DFT results

LaOF (100) with a SnO2 (100) overlayer
functional: r2SCAN+rVV10 with HSE06 band edges
valence offset (film less substrate): -0.67 eV
conduction offset (film less substrate): -4.21 eV

HfSi2 (021) on InVO4 (112)
functional: r2SCAN+rVV10
remark: this method failed a lab check: work of separation
work of separation: 1.39 J/m²

AuSn on β-Ga2O3(-201)
functional: r²SCAN
interface energy: 1.06 J/m²

cubic CdS (110) with a CdSnAs2 (110) overlayer
functional: HSE
remark: not checked against measurements
valence offset (film less substrate): 1.41 eV
conduction offset (film less substrate): -0.51 eV

Au (001) in contact with olivine-type Mg2SiO4 (100)
functional: r2SCAN+rVV10 with HSE06 band edges
electron barrier: 4.15 eV

V3Pd contact to GaN (0001)
functional: r2SCAN with HSE06 band edges
remark: this method failed its lab check
electron barrier: 0.47 eV
hole barrier: 2.68 eV

TaN (10-10) [P-6m2]/CrSBr (001) interface
functional: r2SCAN+rVV10 with HSE06 band edges
remark: this method failed a lab check: a barrier's change between two metals on one substrate
electron barrier: 0.41 eV
hole barrier: 1.32 eV

F-43m GaN(110) on F-43m BeTe(110)
functional: r2SCAN+rVV10 with HSE06 band edges
valence offset (film less substrate): -2.48 eV
conduction offset (film less substrate): -1.86 eV

Cu(111) on VB(101) (CrB structure)
functional: r2SCAN+rVV10
work of separation: 3.68 J/m²
work of adhesion (at most twice the metal's surface energy): 3.68 J/m²
contact angle: 11 degrees
spacing: 1.54 Å

I41/a BaWO4(001) on Ibam SiSe2(110)
functional: r2SCAN+rVV10 with HSE06 band edges
valence offset (film less substrate): -1.39 eV
conduction offset (film less substrate): 2.17 eV

Cr (110) in contact with sinoite-type Si2N2O (110)
functional: r2SCAN+rVV10 with HSE06 band edges
electron barrier: 3.80 eV

PaAs (100) on SrBi2Ta2O9 (100)
functional: r2SCAN+rVV10
shortest distance across: 2.02 Å
interface dipole: -1.67 eV